ordered OsSbTe0.75S0.25 (P1, triclinic) / MS-PBEl (remark: doubtful: it includes the strain energy of another functional's geometry) / formation enthalpy: -0.08 eV/atom
In7N3P3As (Cm) / DFT (LDA) (remark: doubtful: it includes the strain energy of another functional's geometry) / formation enthalpy: -0.09 eV/atom
Y2Cu2Ga (C2/c, monoclinic) / hybrid DFT (HSE06) (remark: doubtful: it includes the strain energy of another functional's geometry) / formation enthalpy: -0.43 eV/atom
Ta2Nb5Co6 (R-3m) / DFT-PBEsol / formation enthalpy: -0.24 eV/atom
LiSr4Ta3O12 (Im-3m, cubic) / DFT (LDA) (remark: doubtful: it includes the strain energy of another functional's geometry) / formation enthalpy: -3.27 eV/atom
FeCo3 (R-3m, rhombohedral) / DFT (r2SCAN) / formation enthalpy: -0.01 eV/atom
Zn8SeTe7 (Pmm2) / PET-OMat-S (machine-learned potential) / formation enthalpy: -0.50 eV/atom
CoPt3 (Pmmm, orthorhombic) / MACE-MPA-0 (machine-learned potential) / formation enthalpy: -0.05 eV/atom
Ir8Pt (I4/mmm, tetragonal) / hybrid DFT (HSE06) (remark: doubtful: it includes the strain energy of another functional's geometry) / formation enthalpy: 0.03 eV/atom
Fr2KI3 (P-3m1, trigonal) / DFT (r2SCAN) / formation enthalpy: -1.82 eV/atom
TlCrOsO6 (P312) / DFT (r2SCAN) (remark: doubtful: it includes the strain energy of another functional's geometry) / formation enthalpy: -1.31 eV/atom
SrTiF6 (R-3m, rhombohedral) / hybrid DFT (HSE06) / formation enthalpy: -3.80 eV/atom